{"compound": "c-silicon", "system": "Zn-vacancy pair (ZnSi–VSi), charge -2, spin 1, about C3v symmetry, nucleus: Si with 4 Si at 2.36 to 2.37 Å, 3.98 Å from the atom with the most spin, mean of 6 alike", "method": "HSE06", "remark": "rough, as it's sensitive to the k-mesh; the isotropic part lacks core polarization", "²⁹Si Fermi contact term [MHz]": -11.8, "²⁹Si anisotropic hyperfine parameter b (with A∥ = a + 2b) [MHz]": -1.90}
{"compound": "α-quartz silicon dioxide", "space_group": "#154", "system": "Sn atom occupying a Si lattice site (SnSi), charge -1, spin 1/2, about C1 symmetry, nucleus: Si with 4 O at 1.57 to 1.63 Å, 3.37 Å from the atom with the most spin", "method": "DD-PBE0 on HSE06 geometries", "remark": "a lower, rearranged state exists; the isotropic part lacks core polarization", "²⁹Si Fermi contact term [MHz]": -13.6, "²⁹Si anisotropic hyperfine parameter b (with A∥ = a + 2b) [MHz]": -0.80}
{"compound": "β-Si3N4", "space_group": "P63/m", "system": "Si on N's site next to a vacancy of N, charge +1, spin 1/2, on the N site with 3 Si at a mean 1.73 Å and the N site with 3 Si at a mean 1.74 Å, about C1 symmetry, nucleus: Si with 1 N at 1.94 Å and 3 Si at 2.17 to 2.22 Å, part of the defect, 3.6 Å from the atom with the most spin", "method": "PBEsol on HSE06 geometries", "remark": "the isotropic part lacks core polarization", "²⁹Si Fermi contact term [MHz]": 8.39, "²⁹Si anisotropic hyperfine parameter b (with A∥ = a + 2b) [MHz]": 0.91}
{"compound": "4H-silicon carbide", "system": "Ti atom occupying a Si lattice site (TiSi), 4H polytype, charge -1, spin 1/2, on the quasi-cubic site of Si, about C1 symmetry, nucleus: Si with 4 C at 1.84 to 1.90 Å, 3.18 Å from the atom with the most spin, the higher in isotropic coupling's size of 2 such", "method": "HSE06", "remark": "not fully relaxed; sensitive to the k-mesh; rough, as it's sensitive to the k-mesh; the isotropic part lacks core polarization", "²⁹Si Fermi contact term [MHz]": -38.5, "²⁹Si anisotropic hyperfine parameter b (with A∥ = a + 2b) [MHz]": -1.47}